Simulation summary

rev-vdW-DF2//r2SCAN+rVV10 predicts that the reaction AlCl3(g) → AlCl2* + Cl* (dissociative adsorption; AlCl2 goes to the N rest atom and Cl to the Ga adatom) at an adatom and the nearest rest atom (bare Ga and bare N) on clean GaN(000-1) 2x2, Ga adatom model (surface cell area 1.05 nm²) (remark: not checked against measurements) has a precursor-state adsorption energy before reaction (negative = bound) of -3.99 eV and a reaction energy ΔE, separated reactants → product of -4.31 eV.